DFT results

r2SCAN meta-GGA predicts that the point defect Ta(Ti) in cubic Ti₄Co₇Ge₆ (space group Im3̄m, cubic) (sublattice concentration 1/8) (remark: doubtful: it includes the strain energy of another functional's geometry) has a ΔE_sub of 1.04 eV.